According to r2SCAN, Li2Sc2CO2 (R-3m, no. 166) has a compression modulus of 137 GPa. According to HSEsol, of the electrons alone, at long wavelengths, ordered Mg0.5Cd0.5Te (P-4m2, no. 115) has a birefringence of 0.014 and a RI of 2.449. According to r2SCAN+rVV10, ordered GaSb0.5As0.5 (Pna21, no. 33) has a compression modulus of 64 GPa. According to DD-RSH-CAM, MgTiN2 (I-42d) has a calculated energy band gap of 3.85 eV. According to r2SCAN, KHg2 (Imma, no. 74) has a formation energy per atom of -0.30 eV per atom. Experimentally, KHg2 (Imma) has a formation enthalpy of -20 kcal/mol, or -0.289 eV/atom (298 K). According to r2SCAN, a MoRe2Os(100) slab (Pmm2, no. 25) has a surface energy of 3.06 J/m2. According to r2SCAN with the coupling to phonons, Li2MgB4 (R-3m, no. 166) (spin-orbit: if heavy) has a Sommerfeld coefficient γ (r2SCAN, SOC-corrected where applicable) of 5.34 mJ/(mol K²). At the r2SCAN level, w-BN shows a ρ_calc of 3.49 g cm⁻³, an energy relative to competing phases of 78 meV per atom and an E_coh per atom of 6.79 eV per atom. In experiments on it, the density is 3.49 g/cm³ (wurtzite, calculated from X-ray data). In experiments on BN (phase not stated), the cohesive energy is 6.68 eV per atom (tetrahedrally bonded form). At the r2SCAN level, ordered Sr0.5Ca0.5NiH3 (Fm-3m, no. 225) (spin-orbit: if heavy) shows a 300 K resistivity of 8-nm-wide square nanowires from r2SCAN, corrected for spin-orbit interaction where applicable of 8.3 micro-ohm cm. At the PBEsol level, Tm2BeB3C2 (Pmc21, no. 26) (remark: 4f levels left out) shows a calculated energy band gap of 0.00 eV. At the r2SCAN level, InGa3Sb4 (I-42m) shows a ρ_calc of 5.55 g cm⁻³, an energy relative to competing phases of 9 meV per atom and an E_coh per atom of 2.87 eV per atom. At the r2SCAN+rVV10 level, In2WN4 (P4122) shows a V/N of 13.0 A^3/atom.